{"compound": "PdB", "space_group": "I4/mmm", "method": "rev-vdW-DF2", "electronic DOS in a window of about ±0.2 eV centered on the Fermi energy [states/eV per atom]": 0.264, "average Fermi velocity [10⁵ m/s]": 4.726}
{"compound": "PbSiGe2", "space_group": "Pmm2", "method": "GAM", "electronic DOS in a window of about ±0.2 eV centered on the Fermi energy [states/eV per atom]": 0.093, "Voigt–Reuss–Hill shear modulus [GPa]": 31.75, "isotropic Young's modulus in the Voigt–Reuss–Hill (VRH) scheme [GPa]": 76.74, "ν (Hill average)": 0.208, "longitudinal wave velocity of the polycrystalline aggregate [km s⁻¹]": 3.923, "isotropic aggregate VS [km s⁻¹]": 2.381}
{"compound": "Zr2N2Te", "space_group": "P63/mmc", "system": "at 5 GPa", "method": "r2SCAN-L", "electronic DOS in a window of about ±0.2 eV centered on the Fermi energy [states/eV per atom]": 0.077}
{"compound": "RbLiZnF6", "space_group": "P312", "system": "on the lattice of RbLiHgF6", "method": "MS2", "electronic DOS in a window of about ±0.2 eV centered on the Fermi energy [states/eV per atom]": 1.182}
{"compound": "SrAuSb", "space_group": "P-6m2", "system": "+1.6% uniaxial strain along [11-20], other dimensions held", "method": "BEEF-vdW", "electronic DOS in a window of about ±0.2 eV centered on the Fermi energy [states/eV per atom]": 0.065, "energy difference ΔE with respect to the unstrained lattice [meV per atom]": 2.326, "σ_uniaxial (tensile > 0) [GPa]": 1.575}
{"compound": "Sc2Sn", "space_group": "P63/mmc", "method": "optB88-vdW", "electronic DOS in a window of about ±0.2 eV centered on the Fermi energy [states/eV per atom]": 1.565}
{"compound": "NbRu2Ti", "space_group": "Fm-3m", "method": "r²SCAN", "electronic DOS in a window of about ±0.2 eV centered on the Fermi energy [states/eV per atom]": 0.961, "average Fermi velocity [10⁵ m/s]": 3.179, "Drude ħω_p (rms average over x, y and z) [eV]": 4.617, "(ρλ)_avg over directions [10⁻¹⁶ Ω m²]": 10.63}
{"compound": "NbAgGa2", "space_group": "P4/mmm", "method": "vdW-DF3-opt1", "electronic DOS in a window of about ±0.2 eV centered on the Fermi energy [states/eV per atom]": 0.302}
{"compound": "Lu2AlSi2", "space_group": "Immm", "method": "WC", "electronic DOS in a window of about ±0.2 eV centered on the Fermi energy [states/eV per atom]": 0.460}
{"compound": "HfTaNbC3", "space_group": "Imm2", "system": "ε_[100] = -0.5%, uniaxial", "method": "r2SCAN+D3(BJ)", "electronic DOS in a window of about ±0.2 eV centered on the Fermi energy [states/eV per atom]": 0.281}
{"compound": "Ba2SbO6", "space_group": "Fm-3m", "method": "LDA", "remark": "doubtful: a missing or small moment may come from starting with too little spin, or none", "electronic DOS in a window of about ±0.2 eV centered on the Fermi energy [states/eV per atom]": 1.417}
{"compound": "cubic perovskite BaMoO3", "space_group": "Pm-3m", "system": "-1% uniaxial strain along [001]", "method": "GGA-PBEsol", "electronic DOS in a window of about ±0.2 eV centered on the Fermi energy [states/eV per atom]": 0.364, "energy difference ΔE with respect to the unstrained lattice [meV per atom]": 0.791, "σ_uniaxial (tensile > 0) [GPa]": -2.405}
{"compound": "Mo2Ga", "space_group": "I4/mmm", "method": "WC", "electronic DOS in a window of about ±0.2 eV centered on the Fermi energy [states/eV per atom]": 0.859, "average Fermi velocity [10⁵ m/s]": 3.274}
{"compound": "Ti2RuSi2", "space_group": "P4/mbm", "method": "LDA", "electronic DOS in a window of about ±0.2 eV centered on the Fermi energy [states/eV per atom]": 0.631}
{"compound": "Ni3AuSn2", "space_group": "P6/mmm", "method": "r²SCAN", "electronic DOS in a window of about ±0.2 eV centered on the Fermi energy [states/eV per atom]": 0.558, "Drude ħω_p (rms average over x, y and z) [eV]": 4.666, "ωp (basal plane) [eV]": 3.585, "c-axis Drude plasma frequency [eV]": 6.294, "(ρλ)_avg over directions [10⁻¹⁶ Ω m²]": 15.05, "ρ0λ within the basal plane [10⁻¹⁶ Ω m²]": 21.35}
{"compound": "Hg2GeSiBi4", "space_group": "I-4", "method": "r2SCAN+rVV10+SOC", "electronic DOS in a window of about ±0.2 eV centered on the Fermi energy [states/eV per atom]": 0.142}
{"compound": "VW2", "space_group": "I4/mmm", "method": "BEEF-vdW", "electronic DOS in a window of about ±0.2 eV centered on the Fermi energy [states/eV per atom]": 0.474, "average Fermi velocity [10⁵ m/s]": 6.489}
{"compound": "TiRh7", "space_group": "Fm-3m", "method": "PBEsol+SOC", "electronic DOS in a window of about ±0.2 eV centered on the Fermi energy [states/eV per atom]": 0.897}
{"compound": "Ti3B2", "space_group": "P4/mbm", "method": "HISS", "electronic DOS in a window of about ±0.2 eV centered on the Fermi energy [states/eV per atom]": 0.773}
{"compound": "Y3PdAg2", "space_group": "P4/mmm", "method": "HSE06", "electronic DOS in a window of about ±0.2 eV centered on the Fermi energy [states/eV per atom]": 0.633}
{"compound": "LaIrP", "space_group": "I41md", "method": "PBEsol+SOC", "electronic DOS in a window of about ±0.2 eV centered on the Fermi energy [states/eV per atom]": 0.636}
{"compound": "YPd2Sn", "space_group": "Fm-3m", "system": "under an applied pressure of 5 GPa", "method": "r2SCAN+SOC", "electronic DOS in a window of about ±0.2 eV centered on the Fermi energy [states/eV per atom]": 0.467, "average Fermi velocity [10⁵ m/s]": 5.292}
{"compound": "TiMo2Pt", "space_group": "F-43m", "method": "MS1", "electronic DOS in a window of about ±0.2 eV centered on the Fermi energy [states/eV per atom]": 1.336, "average Fermi velocity [10⁵ m/s]": 2.580}
{"compound": "Hf2NbAl", "space_group": "P4/mmm", "system": "at the lattice parameters of Hf2ZrAl", "method": "SCAN+rVV10", "electronic DOS in a window of about ±0.2 eV centered on the Fermi energy [states/eV per atom]": 0.856, "average Fermi velocity [10⁵ m/s]": 3.602}